1. LaMo₂Si₂C [P4/mmm]: r²SCAN mass density 6.74 g/cm3, E_hull (compound itself excluded from the hull) -41 meV/atom, cohesive energy (E_coh) 5.87 eV per atom, electronic DOS g(EF) 0.46 per eV per atom
2. Ce₅Hf₂O₁₂ [C2/m]: r²SCAN mass density 7.21 g/cm3, E_hull (compound itself excluded from the hull) 34 meV/atom, cohesive energy (E_coh) 7.26 eV per atom
3. FeCo₆ [I4/mmm]: r²SCAN mass density 8.75 g/cm3, E_hull (compound itself excluded from the hull) 7 meV/atom, cohesive energy (E_coh) 4.78 eV per atom, electronic DOS g(EF) 0.80 per eV per atom
4. spinel ZnGa₂O₄: r²SCAN mass density 6.18 g/cm3, E_hull (compound itself excluded from the hull) -54 meV/atom, cohesive energy (E_coh) 4.66 eV per atom [experiment: density 6.17 g/cm³ (spinel, single crystal)]
5. AlB2 [P6/mmm]: r²SCAN+rVV10 mass density 3.19 g/cm3, E_hull (compound itself excluded from the hull) 16 meV/atom, cohesive energy (E_coh) 5.50 eV per atom, electronic DOS g(EF) 0.12 per eV per atom [experiment: density 3.17 g/cm³ (hexagonal, X-ray density)]
6. Pb₁₅Tm₈ZnSb₈O₄₈ [P1]: r²SCANh mass density 9.35 g/cm3
7. Li₃Mn₄Fe₂O₁₂ [P1̄]: r²SCAN mass density 4.31 g/cm3, E_hull (compound itself excluded from the hull) 21 meV/atom, cohesive energy (E_coh) 4.95 eV per atom
8. Sc₃Ir₄In [R3̄m]: r²SCAN mass density 12.79 g/cm3, E_hull (compound itself excluded from the hull) 0 meV/atom, cohesive energy (E_coh) 6.30 eV per atom, electronic DOS g(EF) 0.03 per eV per atom
9. RbTa(PO₄)₂ [C2/m]: r²SCAN+rVV10 mass density 4.13 g/cm3, E_hull (compound itself excluded from the hull) -14 meV/atom, cohesive energy (E_coh) 5.96 eV per atom
10. Nb36N37 [P-6m2], no spin: r²SCAN mass density 8.24 g/cm3, cohesive energy (E_coh) 6.83 eV per atom, electronic DOS g(EF) 0.20 per eV per atom
11. CsNa6Au2 [P4/mmm]: r²SCAN+rVV10 mass density 3.76 g/cm3, E_hull (compound itself excluded from the hull) 35 meV/atom, cohesive energy (E_coh) 1.81 eV per atom, electronic DOS g(EF) 0.32 per eV per atom
12. Pb₃Bi₂Se₆ [R3̄m]: vdW-DF-cx mass density 8.02 g/cm3, E_hull (compound itself excluded from the hull) 3 meV/atom
13. Zr6PtGa [P4/mmm]: r²SCAN mass density 8.29 g/cm3, E_hull (compound itself excluded from the hull) 117 meV/atom, cohesive energy (E_coh) 5.73 eV per atom, electronic DOS g(EF) 1.01 per eV per atom
14. Mg2AgAl [Cmcm]: r²SCAN mass density 4.03 g/cm3, E_hull (compound itself excluded from the hull) 16 meV/atom, cohesive energy (E_coh) 2.59 eV per atom, electronic DOS g(EF) 0.27 per eV per atom
15. V₃S₄ [P6₃/m]: r²SCAN mass density 3.62 g/cm3, E_hull (compound itself excluded from the hull) 47 meV/atom, cohesive energy (E_coh) 4.95 eV per atom, electronic DOS g(EF) 0.15 per eV per atom
16. BaGdCl5 [C2/c]: r²SCAN mass density 4.28 g/cm3, E_hull (compound itself excluded from the hull) 1 meV/atom, cohesive energy (E_coh) 4.54 eV per atom
17. TiSe₃ [P2₁/m]: rev-vdW-DF2 mass density 5.55 g/cm3, E_hull (compound itself excluded from the hull) 8 meV/atom, electronic DOS g(EF) 0.25 per eV per atom
18. Ca₇Pt₂₄GeO₄₈ [Cmm2]: HSE06 mass density 10.28 g/cm3, E_hull (compound itself excluded from the hull) 35 meV/atom
19. Cu16Zn7MnSn8Se24S8 [P1]: r²SCAN mass density 5.39 g/cm3, E_hull (compound itself excluded from the hull) 18 meV/atom, cohesive energy (E_coh) 3.41 eV per atom
20. Ni₇Pd [Fm3̄m]: r²SCAN mass density 9.60 g/cm3, E_hull (compound itself excluded from the hull) 41 meV/atom, cohesive energy (E_coh) 4.55 eV per atom, electronic DOS g(EF) 1.27 per eV per atom
21. Er₅P₄S [I4/m]: r²SCAN mass density 7.61 g/cm3, E_hull (compound itself excluded from the hull) -1 meV/atom, electronic DOS g(EF) 0.17 per eV per atom
22. YbAlB₄ [Pbam]: r²SCAN mass density 6.80 g/cm3, E_hull (compound itself excluded from the hull) -19 meV/atom, cohesive energy (E_coh) 5.57 eV per atom, electronic DOS g(EF) 0.31 per eV per atom
23. Hf₃Ta₂Ge₃ [P6₃/mcm]: PBEsol mass density 13.10 g/cm3, E_hull (compound itself excluded from the hull) 10 meV/atom, electronic DOS g(EF) 0.58 per eV per atom
24. Zn₂TaN₃ [Cmc2₁]: r²SCAN mass density 7.76 g/cm3, E_hull (compound itself excluded from the hull) -106 meV/atom, cohesive energy (E_coh) 4.87 eV per atom
25. Ca₂Ir₂Cu [C2/c]: r²SCAN mass density 8.77 g/cm3, E_hull (compound itself excluded from the hull) 77 meV/atom, cohesive energy (E_coh) 4.79 eV per atom, electronic DOS g(EF) 0.46 per eV per atom
26. In2ZrSe3 [P21/m]: r²SCAN mass density 5.42 g/cm3, E_hull (compound itself excluded from the hull) 38 meV/atom, cohesive energy (E_coh) 3.99 eV per atom
27. Zr₂NiGa₃ [P2/m]: r²SCAN mass density 7.51 g/cm3, cohesive energy (E_coh) 4.70 eV per atom, electronic DOS g(EF) 0.597 per eV per atom
28. BaGa₂Se₄ [Cccm]: r²SCAN mass density 4.78 g/cm3, E_hull (compound itself excluded from the hull) -37 meV/atom, cohesive energy (E_coh) 3.83 eV per atom [experiment: density 4.78 g/cm³ (SrAl2Se4 type, directly measured density)]
29. Co₂Ge₃ [C2/c]: r²SCAN mass density 7.61 g/cm3, E_hull (compound itself excluded from the hull) 99 meV/atom, cohesive energy (E_coh) 4.20 eV per atom, electronic DOS g(EF) 0.34 per eV per atom
30. KC₄O₃N₂H₄I [P2₁/c]: r²SCAN mass density 2.24 g/cm3, E_hull (compound itself excluded from the hull) 87 meV/atom, cohesive energy (E_coh) 4.73 eV per atom
31. YCoAl2 [Cmcm]: r²SCAN mass density 4.75 g/cm3, E_hull (compound itself excluded from the hull) 15 meV/atom, cohesive energy (E_coh) 4.50 eV per atom, electronic DOS g(EF) 0.74 per eV per atom
32. Pt₅Cu [Cmmm]: r²SCAN mass density 19.55 g/cm3, E_hull (compound itself excluded from the hull) 6 meV/atom, cohesive energy (E_coh) 5.48 eV per atom, electronic DOS g(EF) 0.89 per eV per atom